Computed values

| Compound | Space group | System | Method | Remark | Si 2p core-electron binding energy shift ΔCEBE referenced to defect-free bulk (initial-state model, mean of 3 atoms at a distance of 3.3 Å from the defect centre) [eV] |
|---|---|---|---|---|---|
| 4H-SiC | P63mc | complex of a C interstitial and vanadium replacing Si, 4H, Q = -1, Si–C bonds of 1.88–1.89 Å (4 bonds) at the Si site and 1.89 Å (4 bonds) at the C site | r2SCAN | such values missed their lab check | -0.57 |